r2SCAN predicts that In₂Mg₆Sr (P4/mmm) has a DOS at the Fermi level of 0.38 per eV per atom.